DFT results

- Ba2NI (space group R-3m): SevenNet-0 (machine-learned potential) formation enthalpy -1.15 eV atom⁻¹
- Hf2ZrTiN4 (space group P2/m), (100)-plane biaxial strain: +2%, cell clamped out of plane: MACE-MPA-0 (machine-learned potential) E_strain 16.63 meV atom⁻¹, average of the two in-plane principal stresses (tension taken as positive) 11.20 GPa